{"compound": "adlayer of CuCp on Al-terminated θ-CuAl2(001)", "system": "1.46 nm² cell", "method": "optB88-vdW//rev-vdW-DF2", "remark": "not checked against measurements", "adlayer formation energy per adsorbate at 4.8/nm², with bulk Cu, gaseous CH4 and gaseous H2 as reference states [eV]": 5.71, "adlayer formation energy per adsorbate at 5.5/nm², with bulk Cu, gaseous CH4 and gaseous H2 as reference states [eV]": 5.96}
{"compound": "water interstitial (H2O or 2 OH) in amorphous In-Ga-Zn oxide of atomic ratio In:Ga:Zn = 2:1:1", "system": "at a site beside a void where it rests at charge 0 as two hydroxyls, with O bonded to Zn at 1.97 Å, Zn at 2.04 Å, Ga at 2.08 Å, and O bonded to Zn at 2.01 Å, In at 2.23 Å, In at 2.35 Å", "method": "HSE06 (relaxed in HSE06)", "remark": "a learned potential made the glass; not checked against measurements, and a related check on crystals missed; one site in one model; includes a lasting rearrangement of the glass", "relative energy of the two-OH form (intact molecule taken as zero) [eV]": -1.08}